Calculated properties

cubic Laves phase Co$_{2}$Ti, Zn atom occupying a Ti lattice site, 1/8 substitution; r2SCAN; substitution energy 0.98 eV